HSE06 gives W substituting for Nb (next to 8 Mo and 6 Nb) in Nb4Mo5 (space group P-3m1) (1 in 16) a substitution energy of 0.2 eV. MS-B86bl gives O at the N position (ON) (next to 4 Nb and 2 Zr) in orthorhombic ZrNbCN (space group Pmm2) (on 1 of 8 sublattice sites) (remark: doubtful: it includes the strain energy of another functional's geometry) a substitution energy of -1.8 eV. GGA-PBEsol predicts that O at the F position (OF) in trigonal Rb2ZrF6 (space group P-3m1) (on 1 of 18 sublattice sites) has a substitution energy of 4.1 eV. optPBE-vdW predicts that Zn at the Mg position (ZnMg) (next to 1 Ca and 11 Mg) in tetragonal CaMg8 (space group I4/mmm) (on 1 of 24 sublattice sites) has a substitution energy of -0.1 eV. r²SCAN gives Co at the Ir position (Co_{Ir}) (site 2 of 2) in hexagonal VCrIr6 (space group P-6m2) (on 1 of 18 sublattice sites) a substitution energy of 0.7 eV. r²SCAN+SOC gives Pd at the Ir position (PdIr) in trigonal RuIr2Si2 (space group P-3m1) (on 1 of 12 sublattice sites) (remark: doubtful: it includes the strain energy of another functional's geometry) a substitution energy of 0.0 eV. r²SCAN predicts that Ag substituting for In (11-fold site) in CaPtIn5 (space group P4/mmm) (1 in 20) has a substitution energy of 0.3 eV. r²SCAN+rVV10 gives Co at the Ru position (CoRu) in orthorhombic La5Ru2Au (space group Fmmm) (on 1 of 8 sublattice sites) a substitution energy of 1.0 eV. r²SCAN gives Ti at the Ta position (TiTa) in monoclinic TaW4Mo (space group P2_1/m) (on 1 of 4 sublattice sites) a substitution energy of 0.0 eV. HSE06 predicts that Si at the P position (SiP) (next to 3 Al and 1 In) in triclinic InAl3P2As2 (space group P1) (on 1 of 12 sublattice sites) (remark: doubtful: it includes the strain energy of another functional's geometry) has a substitution energy of 2.6 eV. GGA-PBEsol predicts that Ta at the Hf position (TaHf) in trigonal HfNiAuAl (space group P-3m1) (on 1 of 8 sublattice sites) has a substitution energy of 1.2 eV. optB88-vdW gives Sn substituting for Al (site 2 of 7) in WAl4 (space group Cm) (1 in 24) (remark: doubtful: it includes the strain energy of another functional's geometry) a substitution energy of 1.2 eV. HSE06 predicts that Ge at the Si position (GeSi) (site 2 of 3) in orthorhombic La2Pt3NiSi4 (space group C222) (on 1 of 12 sublattice sites) has a substitution energy of 0.4 eV. HSE06 gives Pb at the Tl position (PbTl) in orthorhombic CaTl2O4 (space group Cmcm) (on 1 of 12 sublattice sites) (remark: doubtful: it includes the strain energy of another functional's geometry) a substitution energy of -0.4 eV. HSE06 predicts that I substituting for Te in SnTe2 (space group Pa-3) (1 in 16) (remark: doubtful: it includes the strain energy of another functional's geometry) has a substitution energy of -0.5 eV. PET-OMAD-S+D3(BJ) (machine-learned potential) predicts that Ga substituting for Ge in stannite Cu2ZnGeS4 (space group I-42m) (1 in 5) has a substitution energy of -0.8 eV. MACE-MPA-0 (machine-learned potential) gives Cd at the Au position (CdAu) in rhombohedral Nb2AuC (space group R-3m) (on 1 of 7 sublattice sites) a substitution energy of 0.2 eV. optB88-vdW gives S at the O position (SO) (next to 2 Ca and 2 Sn) in orthorhombic Ca3Sn2O7 (space group Cmc2_1) (on 1 of 14 sublattice sites) (remark: doubtful: it includes the strain energy of another functional's geometry) a substitution energy of 3.1 eV. PET-OMat-S (machine-learned potential) predicts that Sb at the Pt position (SbPt) (6-fold site) in tetragonal Pt3Se4 (space group I4_1/amd) (on 1 of 12 sublattice sites) has a substitution energy of 0.9 eV. AM05 predicts that Hg substituting for Cu in Cu2CdGeTe4 (space group I-42m) (1 in 8) (remark: doubtful: it includes the strain energy of another functional's geometry) has a substitution energy of 0.3 eV. optPBE-vdW predicts that Mg at the Sc position (MgSc) (11-fold site) in trigonal Sc6WSb2 (space group P31m) (on 1 of 18 sublattice sites) (remark: doubtful: it includes the strain energy of another functional's geometry) has a substitution energy of 0.9 eV. r²SCAN predicts that Si at the C position (SiC) (site 1 of 3) in rhombohedral Ti4MoC5 (space group R-3m) (on 1 of 20 sublattice sites) has a substitution energy of 3.8 eV. HSE06 predicts that Rh at the Co position (RhCo) in PdCoO2 delafossite (on 1 of 7 sublattice sites) has a substitution energy of 1.4 eV. rVV10 predicts that As at the Se position (AsSe) (site 4 of 4) in monoclinic In3Ga5Te4Se4 (space group Pm) (on 1 of 8 sublattice sites) has a substitution energy of 1.1 eV. HSE06 gives Sb at the Se position (SbSe) (site 2 of 3) in monoclinic Zn6S2Se3Te (space group Cm) (on 1 of 9 sublattice sites) (remark: doubtful: it includes the strain energy of another functional's geometry) a substitution energy of 3.0 eV. LDA gives Se at the P position (SeP) in wurtzite-derived Zn2PN3 (on 1 of 6 sublattice sites) (remark: doubtful: it includes the strain energy of another functional's geometry) a substitution energy of 6.9 eV. r²SCAN predicts that Si at the Al position (SiAl) in triclinic Ag2AlTeSe4 (space group P1) (on 1 of 4 sublattice sites) has a substitution energy of 0.7 eV. GGA-PBEsol predicts that Pd at the Au position (Pd_{Au}) (site 2 of 3) in tetragonal V2Au3 (space group P4/nmm) (on 1 of 24 sublattice sites) (remark: not the ground state) has a substitution energy of -0.5 eV. r²SCAN predicts that Fe at the Co position (FeCo) in L21 MnCo2Sn (on 1 of 16 sublattice sites) has a substitution energy of 0.8 eV. HSE06 gives B substituting for Ni in Ni2SiO4 (space group Fd-3m) (1 in 8) (remark: doubtful: it includes the strain energy of another functional's geometry) a substitution energy of 2.2 eV. PET-OMat-S (machine-learned potential) predicts that Mn substituting for Mg in CaMgGa2 (space group Fm-3m) (1 in 8) has a substitution energy of 0.9 eV. HSE06 gives In at the Zn position (InZn) (site 4 of 7) in monoclinic CdZn7S8 (space group Pm) (on 1 of 14 sublattice sites) (remark: doubtful: it includes the strain energy of another functional's geometry) a substitution energy of 2.2 eV.